According to ωB97M-V with measured sublimation enthalpies, the reaction 4 MoOCl3(g) + 8 HCOOH(g) → Mo(s) + 3 MoCl4(g) + 8 CO2(g) + 4 H2(g) + 4 H2O(g) (remark: this method missed its lab check) has a ΔrH(298 K) of -2.52 eV.
At the r2SCAN+rVV10 level, wurtzite Al0.67Sc0.33N co-doped with Mg (4.17% of cation sites) and Hf (4.17% of cation sites) (single-domain, fully relaxed Al28Sc16Hf2Mg2N48 supercell, one special quasi-random structure) (remark: not checked against measurements) shows a second-order elastic constant C11 of 297 GPa, a second-order elastic constant C12 of 150 GPa, a second-order elastic constant C13 of 135 GPa, a second-order elastic constant C33 of 186 GPa and a second-order elastic constant C44 of 101 GPa.
According to ωB97M-V//ωB97X-D3(BJ), the gas-phase dissociative ionization e⁻ + C6H6 → Ph⁺ + H + 2 e⁻ (parent molecule: benzene) has a 0 K thermochemical threshold energy of 12.91 eV.
At the scalar-relativistic Hartree-Fock level, a two-atom system of uncharged Be and Rb in free space (lowest state found, impact parameter b = 0, vs. Ecm) (remark: not checked against measurements) shows an apsis of the collision at 1 eV of 2.626 angstrom, an apsis of the collision at 3 eV of 2.030 angstrom, an apsis of the collision at 10 eV of 1.446 angstrom, an apsis of the collision at 30 eV of 1.116 angstrom, an apsis of the collision at 100 eV of 0.792 angstrom and an apsis of the collision at 300 eV of 0.540 angstrom.
According to r²SCAN, tetragonal BaPd2P2 (P4/mmm) (at the r2SCAN equilibrium geometry) has a (ρ₀λ)_a, constant mean free path of 18.4 ×10⁻¹⁶ Ω m², a ρλ along the c axis at constant λ of 37.5 ×10⁻¹⁶ Ω m² and a ρλ product (constant mean free path, from the direction-averaged conductivity) of 22.2 ×10⁻¹⁶ Ω m².
According to transition-state theory on r2SCAN+rVV10, the reaction HfCp(OMe)3 → Hf(C5H5)(OMe)2* + OMe* (HfCp(OMe)3 = (cyclopentadienyl)trimethoxohafnium) at a full inhibitor layer of acetic acid (bound by AcOH → C2H3O2* + ½ H2; 7.4 per nm²) on W (110), bare (1.48 nm² supercell, gas pressure 10 Pa) (remark: not checked against measurements; from a constrained structure, not a true saddle; with estimated vibrations) has a log10(ν / s⁻¹) of the reaction out of the adsorbed state at 250 °C of 8.2 and a log10 k_fwd (k_fwd in s⁻¹, adsorbed reactant) at 250 °C of -60.2.
According to B2GP-PLYP-D3(BJ)//ωB97X-D3(BJ), the gas-phase dissociative electron attachment e⁻ + HfF2(OH)2 → HfF2(OH) + OH⁻ (remark: not checked against measurements) has a 0 K thermochemical threshold energy of 4.02 eV.
According to r²SCAN, F_i diffusion in cubic Mo3Al (Pm-3n) (rate-limiting transition state for 3D diffusion, F with 3 Mo and 2 Al neighbors) has a ħω of F (softer of two modes perpendicular to the path, fixed host) of 61 meV and a ħω of F (stiffer of two modes perpendicular to the path, fixed host) of 61 meV.
According to HSE06, V_O in TiN(001)/a-ZrO2/TiN(001) with 5.2 additional O/nm² (in a-ZrO2, 3.9 Å from the outermost atomic plane of the electrode at interface 2, coordinated by 3 Zr, 8.6×10¹³ cm⁻²) (remark: one site in one model; the defect moves or rebonds away from this site; includes another atom's leaving its site) has a number of electrons the electrode gains from the defect, from Bader analysis of 0.71 and a shortest distance between Zr atoms across the vacancy of 3.46 angstrom.
At the HSE06 + Boltzmann transport with a constant mean free path level, rock salt zirconium monoarsenide (at the r2SCAN equilibrium geometry) (remark: not checked against measurements; the lattice has imaginary phonons at 295 K in one or more functionals) shows a transverse orbital magnetoresistance Δρ/ρ at Bλ = 100 T nm (averaged over three axes) of 0.41 %, a transverse orbital magnetoresistance Δρ/ρ at Bλ = 1000 T nm (averaged over three axes) of 13 %, a longitudinal Lorentz-force magnetoresistance Δρ/ρ0 (three-axis mean, B × mean free path = 100 T nm) of 0.14 % and a longitudinal Lorentz-force magnetoresistance Δρ/ρ0 (three-axis mean, B × mean free path = 1000 T nm) of 3.1 %.
At the r²SCAN level, interstitial H in hafnon (hafnium(IV) silicate) (charge -1, atom: Si with 1 H at 1.60 Å and 4 O at 1.66 to 1.72 Å, 1.6 Å from the defect) shows a ground-state q_Bader(Si) of 3.16 e and a Δq_Bader(Si) relative to the pristine bulk of -0.03 e.
At the r2SCAN+rVV10 level, La-substituted Al0.67Sc0.33N in the layered hexagonal phase, kept flat, with La at 16.7% cation-site occupancy (film constrained in plane to the (0001) net of the wurtzite phase, equibiaxial strain +3%, alloy modeled by one Al24Sc16La8N48 SQS) shows a unit-cell volume per cation site of 25.03 Å³, a ratio of the c to the a lattice parameter of 1.326 and a (σxx + σyy)/2 with z along the plane normal, tensile positive of -4.6 GPa.
According to HSE06-D3//r2SCAN+rVV10, Mo(CO)6 on an unpassivated Ge(100) wafer surface, p(2×2) with buckled dimers (non-dissociative adsorption, θ = 0.78 nm⁻²) (remark: the same calculation in r2SCAN+rVV10 missed its lab check; at best metastable, as a reacted form is lower in r2SCAN+rVV10) has an Ead (negative values indicate attraction to the surface) of -0.69 eV.
At the r2SCAN+rVV10 level, acetic acid adsorbed on bare bixbyite Y2O3(111) (non-dissociative adsorption, θ = 0.52 nm⁻²) (remark: at best metastable, as a reacted form is lower in r2SCAN+rVV10) shows a substrate deformation energy E_def,sub of 0.71 eV, an adsorbate distortion energy of 2.73 eV, an interaction energy of adsorbate and substrate frozen in their adsorbed geometries of -5.05 eV and a nonlocal correlation contribution to the adsorption energy (dispersion) of -0.28 eV.
At the PBE0-D3(BJ) level, gaseous BMe2(nPr) shows a d_min(B-C), central atom to ligand of 1.568 angstrom, a max. B-C bond length (central atom to ligand) of 1.571 angstrom, a central B atomic charge from intrinsic atomic orbitals of 0.40 e and a Bader charge of the central B atom of 2.00 e.
According to harmonic transition-state theory on r2SCAN+rVV10//rev-vdW-DF2, the reaction RhO(hfac)* → Rh(hfac)* + O* on Rh(211) (hfac: hexafluoroacetylacetonate) (remark: the same calculation in rev-vdW-DF2 missed its lab check on barriers; the barrier may be far too high, as the path may not begin at the reactant's lowest pose; no saddle was found on the path; the slab's lower magnetic state isn't used) has a log₁₀ of the forward rate constant kf (s⁻¹) at 200 °C of 5.6, a log₁₀ of the forward rate constant kf (s⁻¹) at 300 °C of 7.1, a log₁₀ of the forward rate constant kf (s⁻¹) at 400 °C of 8.2 and a 300 °C reverse rate constant per site at unit coverages, log10(k/s⁻¹) of 7.7.
According to r²SCAN, an O vacancy in amorphous InGaZnO4 of low density (4.75 g/cm³) (mean over O sites bonded to 2 In + 1 Ga) (remark: a learned potential made the glass; not checked against measurements) has an energy relative to the mean O site, charge state +2 of 0.09 eV.
At the r²SCAN level, a Ga atom (bonded to 5 O at 1.87 to 2.00 Å) in amorphous In-Ga oxide (In:Ga = 1:1) (defect-free, quenched sample 2) (remark: such values missed their lab check; a learned potential made the glass) shows a quadrupole interaction constant C_Q of the ⁷¹Ga nucleus of 30.1 MHz and an electric field gradient asymmetry parameter of 0.24.
At the rev-vdW-DF2 level, H2 on Al/Sc-terminated Al3Sc(111) with 10.3 preadsorbed H atoms/nm² (slab cell with a surface area of 1.16 nm²) shows an adsorbate net charge from Bader charge analysis of -0.06 e, a work function change upon adsorption, ΔΦ of -0.06 eV and a highest harmonic vibrational frequency of the adsorbate of 3776 cm⁻¹.
According to ωB97M-V/SMD//B3LYP-D4, the Ge-H oxidation step for SiGe in aqueous PAA (peracetic acid) modeled with the Ge(SiH3)F2-H cluster (3 extra explicit H2O, [etchant] = 1 M, multistep oxidation pathway) (remark: this method missed its lab check; probably too high, as this functional overestimates saddles with a long O-O bond) has a ΔG‡ of TS2 for H transfer with O–H formation, Ge–H cleavage and O–O cleavage at 25 °C, measured from the separated reactants of 131.5 kJ/mol.
At the ωB97M(2)//PBE0-D3(BJ) level, the gas-phase reaction Nb(NtBu)(NMe2)3 → Nb(NtBu)H(NMe2)2 + MeN=CH2 (remark: not checked against measurements) shows an enthalpy of reaction at 298 K of 180.9 kJ/mol.
At the PBE0-D3(BJ)//ωB97X-D3(BJ) level, the gas-phase dissociative electron attachment e⁻ + IrI2 → IrI + I⁻ (remark: not checked against measurements) shows a 0 K thermochemical threshold energy of -0.08 eV.
At the r2SCAN+rVV10 level, polar orthorhombic (Pca21) Hf0.5Zr0.5O2 with Sc on 6.25% of the cation sites and compensating vacancies on 1.56% of the O sites ((111) epitaxial film, biaxial strain of +1%, alloy modelled by one Hf15Zr15Sc2O63 SQS, spatially uniform switching where the spacer layers turn polar and the polar layers turn into spacers) shows an average volume per cation in the transition-state structure of 33.67 Å³ and a calculated VBM–CBM gap (at the transition state) of 4.28 eV.
According to rev-vdW-DF2, SiCl2I* dissociation to SiClI* + Cl* over the Ru/Si-terminated CsCl-type RuSi(110) slab (remark: the saddle has no imaginary mode on a rigid slab) has a Cl-Si bond length in the transition state (breaking bond) of 3.82 angstrom, a transition-state net Bader charge of the adsorbate of -0.19 e and a ΔE_ZPE‡ for the forward reaction of -0.02 eV.